Calculations on Mo8BS16Cl3 (R32) (carriers: electrons, per-atom: 0.05) with DFT-r2SCAN yield a r2SCAN superconducting transition temperature at a doping of 0.05 electrons per atom of 28.2 K, a superconducting critical temperature Tc at an electron doping of 0.05 per atom (anisotropic theory, r2SCAN) of 27.1 K, a r2SCAN λep at 0.05 e⁻/atom doping of 2.50 and a r2SCAN logarithmically averaged phonon energy ħω_log with 0.05 added electrons per atom of 12.0 meV. With DFT-r2SCAN, we obtain for rhombohedral calcium tin nitride CaSnN2 (#166) (carriers: electrons, per-atom: 0.05) a r2SCAN superconducting transition temperature at a doping of 0.05 electrons per atom of 1.4 K, a superconducting critical temperature Tc at an electron doping of 0.05 per atom (anisotropic theory, r2SCAN) of 3.9 K, a r2SCAN λep at 0.05 e⁻/atom doping of 0.39 and a r2SCAN logarithmically averaged phonon energy ħω_log with 0.05 added electrons per atom of 39.2 meV.